| formula | theory | shortest distance to an Pd atom at the bottom of the step [Å] | adatom Bader charge at the step's foot [e] | magnitude of the Hirshfeld spin moment at the step's foot [μB] |
|---|---|---|---|---|
| single Mn atom adsorbed at an A-type, square-microfaceted step of Pd(111) | GGA-PBEsol | 2.50 | 0.76 | 4.30 |